First-principles data

NiCu (space group R-3m) by PBEsol → abs((j_↑ − j_↓)/(j_↑ + j_↓)) 0.0 %